{"compound": "Sn2GeSiO8", "space_group": "R3m", "method": "DFT (r2SCAN)", "remark": "doubtful", "hole mass (harmonic mean over directions) [m_e]": 2.856}
{"compound": "MoTe4Br", "space_group": "#2", "system": "at 1 GPa", "method": "DFT (PBE)", "remark": "doubtful", "hole mass (harmonic mean over directions) [m_e]": 0.884}